First-principles data

Calculations on the Hf3Ti3N5 (13-3) surface (C2/m) with r2SCAN yield a work function φ of 2.6 eV.
With r2SCAN, we obtain for the AgSe (130) surface (Cmcm) a work function φ of 5.5 eV.
With r2SCAN, we obtain for the PbY2O2 (101) surface (I4/mmm) a work function φ of 3.3 eV.
With r2SCAN, we obtain for the CoAl3 (201) surface (Pnma) (spin-unpolarized) a work function φ of 4.4 eV.
With r2SCAN, we obtain for the (101) surface of CaAu (Cmcm) a work function φ of 3.0 eV.
Calculations on the NbW2B (151) surface (Cmcm) with r2SCAN yield a work function φ of 4.0 eV.
Calculations on the TbCo2P (021) surface (Pnma) (spin-unpolarized) with r2SCAN yield a work function φ of 3.4 eV.
Calculations on the NbGaSi (151) surface (Cmcm) with r2SCAN yield a work function φ of 4.1 eV.
With r2SCAN, we obtain for the ScZr2Ni2 (11-20) surface (R-3) (spin-unpolarized) a work function φ of 3.3 eV.
Calculations on the TaOsB (112) surface (Pnma) with r2SCAN yield a work function φ of 4.8 eV.
Calculations on the TbGa3 (10-10) surface (P6_3/mmc) with r2SCAN yield a work function φ of 3.3 eV.
With r2SCAN, we obtain for the hexagonal Ni3N (0001) surface (spin-unpolarized) a work function φ of 5.4 eV.
Calculations on the IrPt3Sn4 (10-11) surface (P-3m1) with r2SCAN yield a work function φ of 4.5 eV.
With r2SCAN, we obtain for the Tc3Co (012) surface (Pmmn) a work function φ of 4.8 eV.
Calculations on the LaPtAuSn2 (010) surface (P2_1/m) with r2SCAN yield a work function φ of 4.2 eV.
Calculations on the (001) surface of CaNdSc4O8 (P21/c) with r2SCAN yield a work function φ of 3.4 eV.